{"formula": "AlGa₃InP₄As", "sg": "Cm", "xc": "GFN1-xTB (tight binding)", "K0 [GPa]": 69}